First-principles data

| Formula | Space group | System | Functional | Remark | Result |
|---|---|---|---|---|---|
| Al3Sc | Pm-3m | B migration by the interstitial mechanism | RPBE + harmonic transition-state theory on rescaled r2SCAN geometries and vibrations | not checked against measurements | log10 of the diffusivity in m²/s (100 °C) -26.8; log10 of the diffusivity in m²/s (400 °C) -17.5; log10 of the diffusivity in m²/s (800 °C) -13.2; activation energy of diffusion (Arrhenius slope at 400 °C) 1.55 eV; log10 of the diffusion prefactor D0 in m²/s (400 °C) -5.9 |
| iridium(IV) oxide | P42/mnm, no. 136 | H diffusing interstitially, without tunneling correction, fastest diffusion direction [001] | r2SCAN + harmonic transition-state theory | not checked against measurements | log10 of the diffusivity in m²/s (100 °C) -17.0; log10 of the diffusivity in m²/s (400 °C) -12.1; log10 of the diffusivity in m²/s (800 °C) -9.8; activation energy of diffusion (Arrhenius slope at 400 °C) 0.83 eV; log10 of the diffusion prefactor D0 in m²/s (400 °C) -5.9 |
| iridium | Fm-3m, no. 225 | H diffusing interstitially, quantum tunnelling not included | r2SCAN + harmonic transition-state theory | this method missed its lab check on activation energies | log10 of the diffusivity in m²/s (100 °C) -12.5; log10 of the diffusivity in m²/s (400 °C) -9.9; log10 of the diffusivity in m²/s (800 °C) -8.8; activation energy of diffusion (Arrhenius slope at 400 °C) 0.41 eV; log10 of the diffusion prefactor D0 in m²/s (400 °C) -6.8 |
| single C atom inserted into amorphous Ti42Si8N50 | - | average over structural realizations, tunnelling omitted | RPBE + harmonic transition-state theory on rescaled r2SCAN geometries and vibrations | not checked against measurements; the glass itself settled at a saddle, which makes this unsure; a site's energy may be too low, if the glass itself settled; for H in metallic glasses such barriers are mostly above the measured ones; a learned potential made the glass; may be off by several orders of magnitude | log10 of the diffusivity in m²/s (25 °C) -61.2; log10 of the diffusivity in m²/s (100 °C) -50.3; log10 of the diffusivity in m²/s (400 °C) -30.7 |
| cobalt monoaluminide | Pm-3m, no. 221 | C diffusing interstitially | r2SCAN + harmonic transition-state theory | not checked against measurements; run without spin, though r2SCAN would give the crystal moments | log10 of the diffusivity in m²/s (100 °C) -15.6; log10 of the diffusivity in m²/s (400 °C) -11.6; log10 of the diffusivity in m²/s (800 °C) -9.6; activation energy of diffusion (Arrhenius slope at 400 °C) 0.68 eV; log10 of the diffusion prefactor D0 in m²/s (400 °C) -6.4 |
| copper | Fm-3m, no. 225 | B diffusing interstitially | RPBE + harmonic transition-state theory on rescaled r2SCAN geometries and vibrations | the same calculation in r2SCAN missed its lab check on diffusivities; most of the impurity would be trapped at vacancies, so a measured diffusivity would be lower | log10 of the diffusivity in m²/s (100 °C) -17.1; log10 of the diffusivity in m²/s (400 °C) -12.0; log10 of the diffusivity in m²/s (800 °C) -9.6; activation energy of diffusion (Arrhenius slope at 400 °C) 0.85 eV; log10 of the diffusion prefactor D0 in m²/s (400 °C) -5.6 |
| titanium disilicide | Fddd, no. 70 | Cl diffusing interstitially, chlorine resides on the site of the silicon atom it pushes out, cell with a shortest and c longest, [010] direction, the slowest | r2SCAN + harmonic transition-state theory | not checked against measurements; most of the impurity would be trapped at vacancies, so a measured diffusivity would be lower | log10 of the diffusivity in m²/s (100 °C) -28.9; log10 of the diffusivity in m²/s (400 °C) -19.0; log10 of the diffusivity in m²/s (800 °C) -14.4; activation energy of diffusion (Arrhenius slope at 400 °C) 1.65 eV; log10 of the diffusion prefactor D0 in m²/s (400 °C) -6.7 |
| Mo | Im-3m | B migration by the interstitial mechanism | RPBE + harmonic transition-state theory on rescaled r2SCAN geometries and vibrations | the same calculation in r2SCAN missed its lab check on diffusivities | log10 of the diffusivity in m²/s (100 °C) -22.6; log10 of the diffusivity in m²/s (400 °C) -15.5; log10 of the diffusivity in m²/s (800 °C) -12.2; activation energy of diffusion (Arrhenius slope at 400 °C) 1.19 eV; log10 of the diffusion prefactor D0 in m²/s (400 °C) -6.6 |
| cobalt metal | Fm-3m, no. 225 | O diffusing interstitially, ferromagnetically ordered | PBEsol + harmonic transition-state theory on rescaled RPBE geometries and vibrations | the same calculation in RPBE missed its lab check on diffusivities | log10 of the diffusivity in m²/s (100 °C) -21.8; log10 of the diffusivity in m²/s (400 °C) -14.9; log10 of the diffusivity in m²/s (800 °C) -11.8; activation energy of diffusion (Arrhenius slope at 400 °C) 1.14 eV; log10 of the diffusion prefactor D0 in m²/s (400 °C) -6.4 |
| elemental tantalum | Im-3m, no. 229 | H diffusing interstitially, quantum tunnelling not included | r2SCAN+rVV10 + harmonic transition-state theory on rescaled r2SCAN geometries and vibrations | the same calculation in r2SCAN missed its lab check on activation energies | log10 of the diffusivity in m²/s (100 °C) -9.2; log10 of the diffusivity in m²/s (400 °C) -8.1; log10 of the diffusivity in m²/s (800 °C) -7.5; activation energy of diffusion (Arrhenius slope at 400 °C) 0.19 eV; log10 of the diffusion prefactor D0 in m²/s (400 °C) -6.7 |
| nickel monoaluminide | Pm-3m, no. 221 | Ar diffusing interstitially | r2SCAN+rVV10 + harmonic transition-state theory on rescaled r2SCAN geometries and vibrations | not checked against measurements; the small cell strains the interstitial, raising its energy; the small cell strains the saddle, raising its energy; most of the impurity would be trapped at vacancies, so a measured diffusivity would be lower | log10 of the diffusivity in m²/s (100 °C) -9.4; log10 of the diffusivity in m²/s (400 °C) -8.4; log10 of the diffusivity in m²/s (800 °C) -7.9; activation energy of diffusion (Arrhenius slope at 400 °C) 0.16 eV; log10 of the diffusion prefactor D0 in m²/s (400 °C) -7.2 |
| Ti | P63/mmc | O migration by the interstitial mechanism, in the fastest direction, nearly isotropic | PBEsol + harmonic transition-state theory on rescaled r2SCAN geometries and vibrations | the same calculation in r2SCAN missed its lab check on diffusivities | log10 of the diffusivity in m²/s (100 °C) -35.8; log10 of the diffusivity in m²/s (400 °C) -22.5; log10 of the diffusivity in m²/s (800 °C) -16.4; activation energy of diffusion (Arrhenius slope at 400 °C) 2.20 eV; log10 of the diffusion prefactor D0 in m²/s (400 °C) -6.1 |
| NiSi | Pnma | B migration by the interstitial mechanism, in the slowest direction, along [010] | r2SCAN+rVV10 + harmonic transition-state theory on rescaled r2SCAN geometries and vibrations | not checked against measurements; a lower path may have been missed; most of the impurity would be trapped at vacancies, so a measured diffusivity would be lower | log10 of the diffusivity in m²/s (100 °C) -27.8; log10 of the diffusivity in m²/s (400 °C) -18.4; log10 of the diffusivity in m²/s (800 °C) -14.0; activation energy of diffusion (Arrhenius slope at 400 °C) 1.56 eV; log10 of the diffusion prefactor D0 in m²/s (400 °C) -6.7 |
| elemental ruthenium | P63/mmc, no. 194 | N diffusing interstitially, along the slowest direction, in the (001) plane | RPBE + harmonic transition-state theory on rescaled r2SCAN geometries and vibrations | the same calculation in r2SCAN missed its lab check on diffusivities | log10 of the diffusivity in m²/s (100 °C) -21.4; log10 of the diffusivity in m²/s (400 °C) -14.7; log10 of the diffusivity in m²/s (800 °C) -11.5; activation energy of diffusion (Arrhenius slope at 400 °C) 1.12 eV; log10 of the diffusion prefactor D0 in m²/s (400 °C) -6.3 |
| vanadium(III) nitride | P-6m2, no. 187 | H diffusing interstitially, without tunneling correction, fastest diffusion direction [001] | PBEsol + harmonic transition-state theory on rescaled r2SCAN geometries and vibrations | not checked against measurements | log10 of the diffusivity in m²/s (100 °C) -15.0; log10 of the diffusivity in m²/s (400 °C) -10.7; log10 of the diffusivity in m²/s (800 °C) -8.6; activation energy of diffusion (Arrhenius slope at 400 °C) 0.72 eV; log10 of the diffusion prefactor D0 in m²/s (400 °C) -5.2 |
| single H atom inserted into amorphous Ru50Ta50 | - | average over structural realizations, tunnelling omitted | RPBE + harmonic transition-state theory on rescaled r2SCAN geometries and vibrations | the same calculation in r2SCAN missed its lab check on diffusion barriers; for H in metallic glasses such barriers are mostly above the measured ones; a learned potential made the glass; may be off by several orders of magnitude | log10 of the diffusivity in m²/s (25 °C) -15.2; log10 of the diffusivity in m²/s (100 °C) -13.4; log10 of the diffusivity in m²/s (400 °C) -10.3 |